Computed values

Compound & Case & Method & Work function Φ [eV] \\
\hline
Hf2Ti2Se7Te & sheet & r2SCAN+SOC & 5.29 \\